Computed values

InBi3Se2Te4 (Imm2) by r2SCAN -> electronic density of states near the Fermi level (within about 0.2 eV) 0.503 states/eV per atom
TaCr2C (Cmmm) by r2SCAN -> electronic density of states near the Fermi level (within about 0.2 eV) 0.793 states/eV per atom, average electron speed at the Fermi level 2.511 10⁵ m/s
ZrIrNiSn (R3m), -2.4% uniaxial strain along [11-20] by r2SCAN -> electronic density of states near the Fermi level (within about 0.2 eV) 0.630 states/eV per atom, average electron speed at the Fermi level 3.837 10⁵ m/s, strain energy Es -2.913 meV atom⁻¹, uniaxial stress σ (positive in tension) -1.228 GPa
TiCo5As (P4/mmm) by optPBE-vdW -> electronic density of states near the Fermi level (within about 0.2 eV) 1.337 states/eV per atom, spin polarization ratio near the Fermi energy -57.95 %, maximum local spin moment 1.104 Bohr magnetons